Calculated properties

| crystal | space group | system | theory | remark | net spin moment of the cell [μB] | largest spin moment on one atom [μB] |
|---|---|---|---|---|---|---|
| full-Heusler TaFe2Al | Fm-3m | Co substituting for Fe, 1 in 16 | GGA-PBEsol | doubtful: the moment doesn't fit the electron count, so bands are partly filled on this k-mesh | 0.832 | 0.306 |
| CrAlO2Cl2 | Pmm2, no. 25 | Co_Cr, substitution level 1/4 | vdW-DF-C09 | - | 11 | 2.680 |
| beta-Ga2O3 | C2/m | Hg substituting for Ga (4-fold site), 12.5% Hg | GGA-PBEsol | - | 0.906 | 0.169 |
| Ga2Al2P3As | Pmm2, no. 25 | neutral Al_P (site 1 of 2), 32 atoms/cell | PBE+D3(BJ) | doubtful | 0.188 | 0.020 |
| β-mercury sulfide | - | neutral S_i, 32 atoms/cell | GGA-PBEsol | doubtful | 0.247 | 0.048 |
| ScInO3 | P63/mmc, no. 194 | Cd_In, substitution level 1/6 | GGA-PBEsol | - | 1 | 0.114 |
| tetragonal bismuth oxide bromide | P4/nmm, no. 129 | neutral Vac_Bi, 24 atoms/cell | rVV10 | doubtful | 0.255 | 0.025 |
| rock-salt strontium oxide | Fm-3m, no. 225 | Cl_O, substitution level 1/16 | AM05 | doubtful: the moment doesn't fit the electron count, so bands are partly filled on this k-mesh | 0.776 | 0.022 |
| HfSnS2Se2 | P3m1 | neutral S vacancy (next to 3 Hf), 24-atom cell | LDA | doubtful: the moment doesn't fit the electron count, so bands are partly filled on this k-mesh | 1.021 | 0.110 |
| gallium phosphide (GaP) | P3m1, no. 156 | Si_P, substitution level 1/18 | rSCAN | doubtful | 0.000 | 0.000 |
| ordered In0.5Ga0.5P | Cm, no. 8 | Hf_In (site 1 of 2), 11.1% Hf doping | GGA-PBEsol | doubtful: the moment doesn't fit the electron count, so bands are partly filled on this k-mesh | 0.749 | 0.265 |
| zirconium dioxide (ZrO2) | P42/nmc, no. 137 | Y_Zr, substitution level 1/8 | GGA-PBE | - | 0.942 | 0.064 |
| ZnI2O6 | P3, no. 143 | neutral Vac_I (site 2 of 2), 27 atoms/cell | PBE+D4 | - | 0.978 | 0.089 |
| BP | - | S substituting for P in a sheet, 1 in 16 | PBEsol+D3(BJ) | doubtful: the moment doesn't fit the electron count, so bands are partly filled on this k-mesh | 0.507 | 0.011 |
| WMoS3Se | P3m1, no. 156 | neutral W_S (site 2 of 3), 24 atoms/cell | PBE0 | doubtful | 0.500 | 0.659 |
| ordered CdSe0.5Te0.5 | P3m1, no. 156 | Sb_Se (site 3 of 3), substitution level 1/9 | r²SCAN | doubtful: the moment doesn't fit the electron count, so bands are partly filled on this k-mesh | 0.556 | 0.098 |
| BiMn2SbO6 | R3, no. 146 | Cd_Mn (site 1 of 2), substitution level 1/6 | GGA-PBE | - | 19 | 3.870 |
| α-quartz beryllium fluoride | P3121, no. 152 | S_F, substitution level 1/18 | r²SCAN | - | 1 | 0.557 |
| indium monoselenide (InSe) | - | Zn_In in a sheet, substitution level 1/24 | r²SCAN | - | 1 | 0.097 |
| zinc-blende AlP | F-43m | Se substituting for P, 1 in 16 | PBE+D3 | doubtful | 0.075 | 0.001 |
| TiVO3 | R3c, no. 161 | neutral O_i, 40 atoms/cell | AM05 | not the ground state; doubtful: the moment doesn't fit the electron count, so bands are partly filled on this k-mesh | 19.7 | 2.117 |
| ordered InSe0.75S0.25 | P3m1, no. 156 | Zn_In (site 2 of 4), substitution level 1/16 | PBE+D3(BJ) | doubtful | 0.177 | 0.013 |
| KCrS2 | R-3m | neutral S interstitial, 28-atom cell | GGA-PBE | - | 21 | 2.957 |
| Sc2InAlO6 | R3, no. 146 | neutral Sc_i, 40 atoms/cell | GGA-PBEsol | doubtful | 0.101 | 0.009 |
| Ga3Al2P2As3 | Imm2, no. 44 | Fe_Ga (site 2 of 2), 16.7% Fe doping | rSCAN | doubtful: the moment doesn't fit the electron count, so bands are partly filled on this k-mesh | 4.779 | 3.404 |
| BiSbTe2 | P3m1, no. 156 | neutral Sb_i, 36 atoms/cell | PBE+D3(BJ) | doubtful: the moment doesn't fit the electron count, so bands are partly filled on this k-mesh | 0.602 | 0.072 |
| NbVO5 | Cc, no. 9 | N_O (site 3 of 5), 5% N doping | PBE+U | - | 1 | 0.664 |
| CoNiTi2O6 | R3, no. 146 | neutral Co_Ti (site 1 of 2), 40 atoms/cell | GGA-PBEsol | not the ground state | 21 | 2.491 |
| BaSnP2O8 | C2/m, no. 12 | Si_P, 25% Si doping | TPSS | - | 1 | 0.510 |
| In2GaAlO6 | P-6m2 | Cd substituting for In, 1 in 6 | GGA-PBEsol | - | 1 | 0.089 |
| GaAl2PAs2 | Pm | neutral H interstitial, 24-atom cell | PBE+D3(BJ) | doubtful | 0.204 | 0.026 |
| SnSSe | P3m1, no. 156 | Bi_Sn (next to 6 S), substitution level 1/8 | LDA | doubtful | 0.000 | 0.000 |